DFT-r2SCAN gives the (11-20) surface of NaAcPo2 [R-3m] (4.8 Å film) an EA of 2.6 eV.

DFT-HSE06 predicts that the (010) surface of Hg2ZnSeTe2 [Cm] (6.6 Å film) has an EA of 3.9 eV.

r2SCAN+SOC gives the rhombohedral thorium nitride fluoride (10-10) surface [R-3m, rhombohedral] (4.6 Å thick film) an EA of 2.5 eV.

DFT (LDA) gives the orthorhombic Ge3O4 (010) surface [Pbam, orthorhombic] (16.7 Å thick film) an EA of 4.1 eV.

DFT-PBEsol gives Br substituting for S (site 3 of 3) in a sheet of N2S3Cl2 (1 in 15) (remark: doubtful) an EA of 5.0 eV.

DFT-r2SCAN predicts that a 2D sheet of hexagonal Ga2TeSe [P63mc, hexagonal] (N = 2 layers) (remark: doubtful) has an EA of 4.4 eV.

DFT-PBEsol gives the monoclinic K2S2O5 (010) surface [P21/m, monoclinic] (6.1 Å thick film) an EA of 2.3 eV.

r2SCAN+rVV10 gives the tetragonal Sr2MnTeO6 (100) surface [I4/m, tetragonal] (11.2 Å thick film) (remark: not the ground state) an EA of 4.7 eV.

DFT-PBEsol gives a thin film exposing the (001) face of CdHfF6 (approximately 8 Å thick, with Cl on the outermost F sites) an EA of 4.7 eV.

GAM predicts that the (100) surface of CsRbCaCl4 [I4mm] (5.3 Å film) has an EA of 1.4 eV.

DFT-HSE06 gives a sheet of YFeF6 [C2/m] (1 layer) an EA of 5.1 eV.

DFT (LDA) predicts that the orthorhombic cesium vanadium trioxide (010) surface [Pbcm, orthorhombic] (12.1 Å thick film) has an EA of 3.2 eV.

r2SCAN+D3(BJ) predicts that the tetragonal trilithium niobate (100) surface [I4/mmm, tetragonal] (10.2 Å thick film) has an EA of 4.6 eV.

DFT-HSE06 gives the trigonal KTlAu2Te2 (11-20) surface [P-3m1, trigonal] (11.6 Å thick film) an EA of 3.4 eV.

DFT-HSE06 gives the monoclinic WAlO4 (110) surface [C2/m, monoclinic] (9.7 Å thick film) an EA of 3.8 eV.

SCAN+rVV10 predicts that the monoclinic K2HgCl4 (001) surface [C2/m, monoclinic] (6.9 Å thick film) has an EA of 2.8 eV.

DFT-PBEsol gives the monoclinic Sr2ScSbO6 (010) surface (5.7 Å thick film) an EA of 2.5 eV.

DFT-r2SCAN predicts that the hexagonal tripotassium bismuthide (0001) surface [P63/mmc, hexagonal] (10.9 Å thick film) has an EA of 1.8 eV.

HISS gives the tetragonal protactinium(IV) chloride (001) surface [I41/amd, tetragonal] (7.5 Å thick film) an EA of 3.7 eV.

HISS predicts that the tetragonal Pb3Sn2S3Se2 (110) surface [I4mm, tetragonal] (11.8 Å thick film) has an EA of 3.0 eV.

WC predicts that a thin film exposing the (010) face of Mg2BN2Br (approximately 10 Å thick, with Al on the outermost B sites) has an EA of 3.1 eV.

LAK gives the tetragonal SnGe4Si (100) surface [I-4m2, tetragonal] (slab thickness 6.1 Å, H-passivated) an EA of 3.1 eV.

r2SCAN+D3(BJ) predicts that the (010) surface of YNbO4 [P2/c] (10.8 Å film) has an EA of 3.6 eV.

DFT-PBEsol gives the (010) surface of Lu2S2Te [Immm] (13.1 Å film) an EA of 3.7 eV.

sX-LDA gives the rhombohedral BaSrBiAt (11-20) surface [R3m, rhombohedral] (7.5 Å thick film) an EA of 3.1 eV.

r2SCAN+D3(BJ) gives a 2D sheet of monoclinic CdClI [P21/m, monoclinic] (N = 2 layers) an EA of 3.5 eV.

HISS gives the (110) surface of Ca2CdAsBi [Cmc21] (8.6 Å film) an EA of 2.5 eV.

DFT-HSE06 predicts that the (10-11) surface of Ti2Se3 [R-3c] (10.3 Å film) has an EA of 4.8 eV.

DFT (LDA) gives the monoclinic AgBi2Se3Cl (010) surface [P21/m, monoclinic] (4.1 Å thick film) an EA of 4.3 eV.

vdW-DF2 predicts that a neutral I monovacancy (site 2 of 2) in a sheet of zirconium(II) iodide (36-atom host supercell) has an EA of 4.1 eV.

DFT-r2SCAN predicts that the monoclinic MgCdSe2 (010) surface [Cm, monoclinic] (6.4 Å thick film) has an EA of 3.6 eV.

DFT-PBEsol predicts that the trigonal TlCdSbCl6 (11-20) surface [P312, trigonal] (13.7 Å thick film) has an EA of 3.5 eV.